DFT results

At the PBEsol ΔSCF on r2SCAN+rVV10 geometries level, a C atom (bonded to O and 2 C) of intact adsorbed hexafluoroacetylacetone (enol) on hydroxyl-covered m-HfO2(-111) with terminal OH at 2.3/nm², bridging OH at 2.3/nm² and H2O at 2.3/nm² (adsorption density 0.76 nm⁻²) (remark: its lab check passed, but had no case like this; at best metastable, as a reacted form is lower; a bond of the surface opens) shows a C 1s binding energy (referenced to the vacuum level of the adsorbate-free surface, calibrated to one measured line) of 291.80 eV.